DFT results

With HSE06 hybrid DFT, we obtain for the neutral In_Zn defect in AgZn4In [F-43m] (24-site supercell) (remark: doubtful) a N(E) within ~0.4 eV of E_F of 0.282 states/eV per atom. With MACE-MPA-0 (machine-learned potential), we obtain for a neutral He interstitial in BaPt4In [F-43m] (24-atom cell, from the pure elements) (remark: doubtful) an E_f of 0.33 eV. Calculations on the Ta_Zr defect in Zr2AgS4 [I4_1/amd] (on 1 of 8 sublattice sites) with PET-MAD-S 1.6 (machine-learned potential) yield an energy of substitution of 2.26 eV. Calculations on the (100) surface of Cs2TlCl5 [I4mm] (19.3 Å film) with HISS+SOC yield a conduction band minimum below the vacuum level of 4.36 eV. Calculations on the neutral v_V defect in NbV2C2 [R-3m] (35-site supercell) with PBEsol+DMFT yield a long-time d-shell moment in the paramagnet (maximum over sites) of 0.219 Bohr magnetons and a largest instantaneous d-shell magnetic moment of 1.790 Bohr magnetons. Calculations on Ni6TiGe4 [P-6m2] with DFT (PBEsol) yield a N(E) within ~0.4 eV of E_F of 0.591 states/eV per atom. With DFT (PBEsol), we obtain for Ga3AlB4N8 [P3m1] a K_0 of 249 GPa. Calculations on a Sc2Ru3Al(100) slab [Cmmm] (film 8.7 angstroms in thickness) with PET-MAD-S 1.6 (machine-learned potential) yield a surface energy γ of 2.24 J m⁻². Calculations on a Cu2ZnO3(100) slab [Pmmn] (film 7.8 angstroms in thickness) with vdW-DF3-opt2 yield an IP of 5.10 eV. With r2SCAN+rVV10, we obtain for an Y2Ni3Cu(10-10) slab [P6_3/mmc] (film 4.4 angstroms in thickness) a N(E) within ~0.2 eV of E_F of 0.873 states/eV per atom. Calculations on TaPdNiTe3 [P2_1/m] with rVV10 yield a N(E) within ~0.4 eV of E_F of 0.507 states/eV per atom, a modulus of rigidity (Hill average) of 16.05 GPa, a polycrystalline Young's modulus (Hill) of 42.17 GPa and a Poisson's ratio ν_H in the Hill approximation of 0.313. With HSE06 hybrid DFT, we obtain for ordered In0.5Al0.5P0.25Sb0.75 [Cm] an electron effective mass of 0.10 m₀.